DFT results

When orthorhombic Ni$_2$Ta$_4$S$_7$O$_5$ [Amm2] is calculated with HSE (remark: doubtful: the cell and its end members may not have kept one structure), the mixing enthalpy with respect to P42/mnm NiTa$_2$O$_6$ and P42/mnm NiTa$_2$S$_6$ is 77.74 meV per atom.